| compound | case | theory | remark | result |
|---|---|---|---|---|
| CH3C(C)CC(CH)CH3 adsorbed on Ru(10-11) | - | r2SCAN+rVV10//rev-vdW-DF2 | the same calculation in rev-vdW-DF2 missed its lab check | formation energy (reference species: CH₄(g), H₂(g)) 5.35 eV |
| CH₂CCCCH on the (110) surface of molybdenum | - | r2SCAN+rVV10//rev-vdW-DF2 | the same calculation in rev-vdW-DF2 missed its lab check | formation energy (reference species: CH₄(g), H₂(g)) 4.77 eV |
| N_O defect in amorphous InGaZnO₄ | O site originally coordinated by Zn (1.91 Å) and three In (2.16, 2.16, 2.29 Å), E_F at the CBM, referenced to ½N₂ and ½O₂ | HSE06 | a learned potential made the glass; not checked against measurements, and a related check on crystals missed; a single hole may be bound too weakly; one site in one model | charged-state formation energy (q = 0) 4.96 eV |